Calculated properties

formula & space group & system & functional & result \\
\hline
(110)-oriented Zr9S2 surface & I4_1/amd & 2 Zr termination above 2 Zr and 2 Zr & r2SCAN meta-GGA & outward relaxation of surface Zr atoms relative to the slab center -0.15 Å \\
(100)-oriented Ba2InIrO6 surface & C2/m & BaO (out of Ba2InIrO) termination above 2 O, BaInIr (out of Ba2InIrO) and O & r2SCAN meta-GGA & outward relaxation of surface O atoms relative to the slab center 0.03 Å; outward relaxation of surface Ba atoms relative to the slab center -0.18 Å \\
(100)-oriented Ti3O3N2 surface & Cmcm & Ti3O3N2 termination above Ti3O3N2 & r2SCAN meta-GGA & outward relaxation of surface Ti atoms relative to the slab center -0.13 Å; outward relaxation of surface N atoms relative to the slab center 0.01 Å \\
(001)-oriented CeCoGa surface & C2/m & Ce termination above CoGa & r2SCAN meta-GGA & outward relaxation of surface Ce atoms relative to the slab center -0.07 Å \\
Ba2SrIn2O6 & I4/mmm & (101) surface, ending in InO over O & r2SCAN meta-GGA & outward relaxation of surface In atoms relative to the slab center -0.15 Å; outward relaxation of surface O atoms relative to the slab center 0.01 Å \\
Tm-123 (Ba2TmCu3O7) & - & (011)-oriented surface, a half-occupied layer of O termination above O and Cu & r2SCAN meta-GGA & outward relaxation of surface O atoms relative to the slab center -0.12 Å \\
(11-20)-oriented Cs2NaC6N9 surface & P6_3/m & N termination above a half-occupied layer of C4N4, a half-occupied layer of C4N4, N and N & r2SCAN meta-GGA & outward relaxation of surface N atoms relative to the slab center 0.24 Å \\
(010)-oriented Bi3AlO6 surface & Cmc2_1 & 2 O termination above O & r2SCAN meta-GGA & outward relaxation of surface O atoms relative to the slab center -0.10 Å \\